Computed values

Within DFT (r2SCAN), Ir7Si (Fm-3m) is found to have an Ir 5d partial density of states at the Fermi level per eV per Ir atom of 0.57 and a Si 3p partial density of states at the Fermi level per eV per Si atom of 0.038.
Within r²SCAN+SOC, Ag2ZrSeS2 (C2/m) is found to have a SOC-induced valence-band spin splitting of 0.00 meV, a valence-band linear Rashba/Dresselhaus spin-splitting coefficient of 0.00 eV Å, a CB spin splitting of 0.00 meV and a conduction-band spin-splitting coefficient α of 0.00 eV Å.